DFT-LDA predicts that the rhombohedral Zn5S2SeTe2 (11-20) surface in R3m, No. 160 (4.0 Å thick layer) has an ionisation energy of 5.9 eV.
TM gives the (100) surface of ZrTiAs2Te2 in Imm2 (3.6 Å film) an ionisation energy of 4.5 eV.
r²SCAN+D3(BJ) predicts that the trigonal MgZn2N2 (11-20) surface in P-3m1, No. 164 (9.9 Å thick layer) has an ionisation energy of 4.5 eV.
GGA-PBEsol gives the cotunnite-type MnF2 (001) surface (6.9 Å thick layer) (remark: not the ground state) an ionisation energy of 5.5 eV.
MS0 predicts that the monoclinic Ti2HgBr4 (010) surface in C2/m, No. 12 (3.4 Å thick layer) has an ionisation energy of 3.9 eV.
PBEsol+D3(BJ) gives the monoclinic Hg3Zn2Se2Te3 (010) surface in Cm, No. 8 (4.3 Å thick layer) an ionisation energy of 5.4 eV.
rev-vdW-DF2 predicts that a sheet of Sb2S2Te in R-3m (1 layer) has an ionisation energy of 6.1 eV.
PBEsol+D3(BJ) predicts that a (10-10)-oriented film of Cs2LaAgI6 (thickness: approx. 7 Å) has an ionisation energy of 5.0 eV.
GGA-PBEsol gives the trigonal GaAl2P3 (10-10) surface in P31m, No. 157 (11.6 Å thick layer) an ionisation energy of 5.7 eV.
r²SCAN predicts that the (010) surface of BiAs3Se6 in P21/m (7.7 Å film) has an ionisation energy of 5.4 eV.
HSE gives the monoclinic ZnGePAs (010) surface in Cc, No. 9 (11.8 Å thick layer) an ionisation energy of 5.6 eV.
HSE predicts that a freestanding sheet of ScOCl has an ionisation energy of 9.3 eV.